DFT results

CaZn2Bi2 in P-3m1
functional: SevenNet-l3i5 (machine-learned potential)
cell volume per atom: 28 Å³/atom

orthorhombic CsNa$_{2}$H$_{3}$ in Immm
functional: SevenNet-l3i5 (machine-learned potential)
lowest q = 0 optical phonon frequency ν$_{opt}$ (minus sign if imaginary): 61.32 cm-1

tetragonal Ru$_{3}$CoNi$_{2}$Al$_{6}$ in I4/mmm, neutral vacant Ni site, 24-atom cell
functional: DFT-r2SCAN
D(E) averaged from about 0.4 eV below to about 0.4 eV above E$_{F}$: 0.260 states/eV per atom

TiCrC in R3m
functional: BLYP
D(E) averaged from about 0.4 eV below to about 0.4 eV above E$_{F}$: 0.881 states/eV per atom

trigonal Ba$_{3}$CaSn$_{2}$O$_{9}$ in P$\bar{3}$m1, neutral vacant O site (next to 1 Ca and 1 Sn), 30-atom cell, from the pure elements
functional: DFT-r2SCAN
energy of formation: -0.4 eV

tetragonal ordered Ta$_{0.125}$Nb$_{0.875}$ in I4/mmm, neutral vacant Nb site (site 1 of 3), 32-atom cell, Ta-rich
functional: GAM
remark: doubtful: it includes the strain energy of another functional's geometry
energy of formation: 4.7 eV

Ti2Co3NiGe4 in C222
functional: PET-OMat-S (machine-learned potential)
elastic Debye temperature θ$_{D}$: 352.6 K

Pd3PtSi4 in Pm
functional: DFT (LDA)
remark: doubtful: it includes the strain energy of another functional's geometry
E$_{f}$: -0.6 eV per atom